Calculated properties

Mg₃ZnS₄ (R3̄m) by DFT-PBEsol → formation energy per atom -1.25 eV/atom